First-principles data

| compound | space group | case | theory | remark | result |
|---|---|---|---|---|---|
| h-BN | P6₃/mmc, no. 194 | - | GFN1-xTB (tight binding) | doubtful | hole effective mass (harmonic mean over directions) 1.250 mₑ |
| ScBiAl₂O₆ | R3, no. 146 | uniaxial strain ∥ [0001]: +1.6% | GGA-PBEsol | - | hole effective mass (harmonic mean over directions) 1.652 mₑ; energy relative to the unstrained structure 1.701 meV atom⁻¹; uniaxial normal stress (compression negative) 3.509 GPa |
| Ge₂SbAsS₅ | P3m1, no. 156 | - | rev-vdW-DF2 | - | hole effective mass (harmonic mean over directions) 1.108 mₑ |
| MgCdZn2O4 | P1 | - | DFT-LDA | - | hole effective mass (harmonic mean over directions) 0.538 mₑ; relative energy E_rel (reference: Amm2 ordering) -4.448 meV atom⁻¹ |
| WMoS₃Se | P3m1, no. 156 | -2% biaxial strain parallel to (0001) | PBE+D3(BJ) | - | hole effective mass (harmonic mean over directions) 0.874 mₑ; energy relative to the unstrained structure 13.37 meV atom⁻¹; half-trace of the in-plane stress tensor (compression negative) -5.971 GPa |
| HfMoO₅ | Pm, no. 6 | +1.5% biaxial strain parallel to (001) | PW91 | - | hole effective mass (harmonic mean over directions) 2.048 mₑ |
| Pb₃F₅Br | Cmc2₁, no. 36 | 4.5 GPa | GGA-PBEsol | - | hole effective mass (harmonic mean over directions) 3.625 mₑ |
| LaBiSc2O6 | I-42m | - | GGA-PBEsol | doubtful | hole effective mass (harmonic mean over directions) 1.232 mₑ |
| ordered GeSe₀.₅Te₀.₅ | - | 2D slab, uniaxial strain εyy = -1%, y in-plane and ⊥ shortest lattice vector | DFT-LDA | - | hole effective mass (harmonic mean over directions) 0.167 mₑ |
| ZnCdSc4O8 | F-43m | - | DFT-LDA | - | hole effective mass (harmonic mean over directions) 0.929 mₑ |
| WMoS₂Se₂ | Pm, no. 6 | - | DFT-LDA | - | hole effective mass (harmonic mean over directions) 0.767 mₑ |
| cubic perovskite GeTiO₃ | - | - | AM05 | doubtful | hole effective mass (harmonic mean over directions) 1.478 mₑ |
| HfGeO4 | P-4m2 | - | GGA-PBEsol | doubtful | hole effective mass (harmonic mean over directions) 1.595 mₑ |
| Zn6S3SeTe2 | P3m1 | -1.6% biaxial strain in the (0001) plane | GGA-PBEsol | doubtful: the gap is so narrow that the bands may be inverted | hole effective mass (harmonic mean over directions) 0.238 mₑ |
| AlBN2 | P3m1 | - | PW91 | - | hole effective mass (harmonic mean over directions) 0.839 mₑ |
| ScCu₃In₂O₆ | C2/m, no. 12 | - | WC | doubtful | hole effective mass (harmonic mean over directions) 2.997 mₑ |